Simulation summary

| formula | case | functional | remark | work function [eV] | modification-induced work function change, ΔΦ [eV] |
|---|---|---|---|---|---|
| initially clean Rh(111) after adsorption of 24.1 O atoms per nm² | cell area 0.75 nm² | rev-vdW-DF2//r2SCAN+rVV10 | a rebuilt layer, which a real surface needn't reach; r2SCAN+rVV10 missed its lab check on level shifts; r2SCAN+rVV10's magnetism here may be an artefact | 5.86 | 0.42 |